{"formula": "ZrTe₂", "case": "two-dimensional structure", "xc": "DFT-PBE", "workfunction [eV]": 4.74}
{"formula": "C", "case": "two-dimensional structure", "xc": "hybrid DFT (HSE06)", "remark": "doubtful", "workfunction [eV]": 4.27}
{"formula": "TaS₂", "case": "two-dimensional structure, two layers, turned 180°, S over a hollow", "xc": "DFT (LDA)", "workfunction [eV]": 6.10}
{"formula": "SnSTe", "case": "sheet, two layers, parallel, Te over Te", "xc": "r2SCAN+rVV10", "remark": "doubtful", "workfunction [eV]": 5.75}
{"formula": "NbS₂", "case": "two-dimensional structure, two layers, turned 180°, S over a hollow", "xc": "PBE+D3(BJ)", "workfunction [eV]": 6.09}
{"formula": "FeBr₂", "case": "two-dimensional structure, two layers, parallel, Br over Fe", "xc": "r2SCAN+rVV10", "workfunction [eV]": 5.26}
{"formula": "Cd₂AsBr", "case": "two-dimensional structure, two layers, parallel, Cd over Cd", "xc": "DFT (r2SCAN)", "remark": "doubtful", "workfunction [eV]": 4.60}
{"formula": "BSb", "case": "two-dimensional structure, two layers, turned 180°, Sb over Sb", "xc": "SCAN", "remark": "doubtful", "workfunction [eV]": 4.36}
{"formula": "GeSb₂Te₄", "case": "two-dimensional structure, two layers, turned 180°, Te over Te", "xc": "rev-vdW-DF2", "remark": "doubtful", "workfunction [eV]": 4.39}
{"formula": "GaSb", "case": "two-dimensional structure, two layers, turned 180°, Sb over Sb", "xc": "DFT (LDA)", "workfunction [eV]": 4.47}
{"formula": "VSSe", "case": "two-dimensional structure, two layers, turned 180°, Se over V", "xc": "DFT (LDA)", "remark": "doubtful", "workfunction [eV]": 5.74}
{"formula": "HfTe₂", "case": "two-dimensional structure, two layers, parallel, Te over Te", "xc": "DFT (LDA)", "workfunction [eV]": 4.98}